First-principles data

ZrO2 in Pca21 / a search for hops corrected in HSE06 (with a learned potential, which alone relaxed some or all structures) (remark: here with no correction for the supercell's size) / O vacancy migration barrier for 3D diffusion (HSE06) 0.73 eV
MgNi2Sn in Fm-3m, (110) surface, no spin / DFT (r2SCAN) / WF 4.21 eV
Sc2O2S in P63/mmc / r²SCAN+D4 / heat of formation -3.40 eV atom⁻¹ [experiment: formation enthalpy = -1828 kJ/mol (hexagonal, 298 K)]
Zr6Si2O15 in Cm / DFT (r2SCAN) / cell volume per atom 11.2 Å³ per atom
CaKF3 in Pm-3m, No. 221 / DFT (r2SCAN) / bulk modulus K 55 GPa
Pd2La2Ge(100) slab in C2/c, No. 15 / DFT (r2SCAN) / surface energy σ 1.04 J/m2
Nb12O29 in C2/m / DFT (r2SCAN) (remark: the magnetic order is undecided) / max. atomic moment 0.10 μB / volume magnetization μ_0M 0.03 T / magnitude of the spin polarisation of the Fermi-level density of states 57 % / FM stabilisation energy against the most favourable competing order 7 meV per magnetic atom
Mg2BaO3 in Immm, No. 71 / r²SCAN+rVV10 / heat of formation -2.92 eV atom⁻¹
Ga9Pd2Lu3(130) slab in Immm, No. 71 / DFT (r2SCAN) / surface energy σ 1.12 J/m2
TiHg12Mg3S16 in I-43m, No. 217 / r²SCAN+rVV10 / density 6.35 g/cc / decomposition energy (negative if stable) 106 meV atom⁻¹ / atomisation energy per atom 2.66 eV atom⁻¹ / DOS(E_F) 0.18 per eV per atom
AlCo5Fe2 in Pbam, No. 55 / DFT (r2SCAN) / bulk modulus K 183 GPa
Cu2InAlSeS3 in P1 / DFT (r2SCAN) / heat of formation -0.77 eV atom⁻¹